[vdW-DF] Ni2InSb (Pmn21), (010) face, 6.1 Å thick layer: DOS near E_F (about ±0.2 eV) = 0.942 states/eV per atom
[DFT-PBE] CoAl (cobalt monoaluminide) (C2/m), (010) face, 5.8 Å thick layer: DOS near E_F (about ±0.2 eV) = 1.002 states/eV per atom, spin polarization near E_F = -50.78 %, largest local magnetic moment (spin contribution) = 1.243 Bohr magnetons
[DFT (LDA)] tistarite (dititanium trioxide), (0001) face, 9.3 Å thick layer: DOS near E_F (about ±0.2 eV) = 1.049 states/eV per atom
[DFT-PBEsol] FeSb2 (iron diantimonide) (Pnnm), (010) face, 16.1 Å thick layer (remark: doubtful): DOS near E_F (about ±0.2 eV) = 0.639 states/eV per atom
[DFT-PBEsol] VRuSi (F-43m), (110) face, 10.0 Å thick layer: DOS near E_F (about ±0.2 eV) = 1.110 states/eV per atom
[DFT-PBEsol] Mn3Ir (P63/mmc), (10-10) face, 13.4 Å thick layer (remark: doubtful): DOS near E_F (about ±0.2 eV) = 1.015 states/eV per atom
[DFT-r2SCAN] Mo6C5 (C2/m), (110) face, 4.4 Å thick layer: DOS near E_F (about ±0.2 eV) = 0.712 states/eV per atom
[DFT-PBEsol] Pt2Mo-type VNi2, (001) face, 3.8 Å thick layer: DOS near E_F (about ±0.2 eV) = 2.038 states/eV per atom
[DFT-PBE] WGeSi (I4mm), (110) face, 7.0 Å thick layer: DOS near E_F (about ±0.2 eV) = 0.658 states/eV per atom
[DFT-PBE] HfZr2CN2 (Imm2), (010) face, 6.9 Å thick layer: DOS near E_F (about ±0.2 eV) = 0.298 states/eV per atom
[PBE+D3(BJ)] ZrTiBr2 (P3m1): DOS near E_F (about ±0.2 eV) = 0.603 states/eV per atom, ⟨v_F⟩ = 1.837 10⁵ m/s
[DFT (LDA)] HfZrSe2Te2 (P2/m), sheet, 1 layer (remark: doubtful): DOS near E_F (about ±0.2 eV) = 0.203 states/eV per atom
[DFT (LDA)] MnNi2Ge2 (Cmcm), (001) face, 9.6 Å thick layer (remark: doubtful): DOS near E_F (about ±0.2 eV) = 1.416 states/eV per atom
[DFT-r2SCAN] KNi2Se2 (I4/mmm), (100) face, 3.9 Å thick layer: DOS near E_F (about ±0.2 eV) = 0.730 states/eV per atom
[revPBE] Co (cobalt metal) (Fm-3m), (001) face, 5.2 Å thick layer: DOS near E_F (about ±0.2 eV) = 1.428 states/eV per atom, spin polarization near E_F = -79.25 %, largest local magnetic moment (spin contribution) = 1.855 Bohr magnetons
[DFT-PBE] Ni3Bi4 (C2/m), (001) face, 16.6 Å thick layer: DOS near E_F (about ±0.2 eV) = 0.562 states/eV per atom